NaMgSb in P4/nmm, -3.6% biaxial strain in the (001) plane
functional: PBE0@PBE
calculated minimum direct band gap: 2.383 eV